Calculated properties

crystal, space group, theory, energy of formation [eV/atom]
PdCoNiSi6, Imm2, DFT (r2SCAN), -0.33
MgBeCd2Te4, P3m1, DFT (PBEsol), -0.41
Ag4SF2, I4/mmm, r2SCAN+D3(BJ), -0.65
TaVSi, P-62m, DFT (r2SCAN), -0.62
VMo5Si2, P-4m2, RPA@r2SCAN, -0.35
Mg2CoZn3, R-3m, r2SCAN+rVV10, -0.11
MgVIr4Ga2, P4/mmm, DFT (r2SCAN), -0.56
FeHg2SeTe2, C2/m, DFT (PBEsol), 0.02